Computed values

Q: What does scalar-relativistic r2SCAN give for the O + Cs system (two neutral atoms in free space) (lowest state found, positive when the dipole vector (− to +) points toward Cs)?
A: The net electric dipole at a pair distance of 0.2 Å is 3.41 D, the net electric dipole at a pair distance of 0.25 Å is 2.72 D, the net electric dipole at a pair distance of 0.3 Å is 4.45 D, the net electric dipole at a pair distance of 0.35 Å is 2.95 D, the net electric dipole at a pair distance of 0.4 Å is -0.73 D and the net electric dipole at a pair distance of 0.45 Å is 0.26 D.

Task: estimate the ωB97X-D3(BJ) result for gaseous Rh(acac)(NH2)2(CO) (acac: acetylacetonate).
Answer: dipole moment μ 2.84 D